InP (space group F-43m, #216), periodically ordered alloy containing 1 Mg_In per 8 In lattice sites, charge-neutral In7MgP8 cell with F-43m symmetry, under [111] uniaxial tensile stress, remaining stresses zero / DFT (r2SCAN) / length of the most stretched In–P bond at 0% tensile strain 2.572 Å / length of the most stretched In–P bond at 1% tensile strain 2.581 Å / length of the most stretched In–P bond at 2.5% tensile strain 2.596 Å / length of the most stretched In–P bond at 5% tensile strain 2.630 Å / length of the most stretched In–P bond at 7.5% tensile strain 2.674 Å / length of the most stretched In–P bond at 10% tensile strain 2.730 Å